Simulation summary

CoTi (Pm-3m, No. 221), +2% (110) biaxial strain, out-of-plane dimension fixed
functional: PBEsol+DMFT
highest long-lived on-site d-electron moment in the paramagnetic (PM) phase: 0.461 μ_B
maximum short-time (τ = 0) d-shell moment: 1.625 μ_B
m*/m_band: 1.660

Ni3Se2 (trinickel diselenide) (Cmcm, No. 63)
functional: PBEsol+DMFT
highest long-lived on-site d-electron moment in the paramagnetic (PM) phase: 0.198 μ_B
maximum short-time (τ = 0) d-shell moment: 1.027 μ_B
m*/m_band: 1.725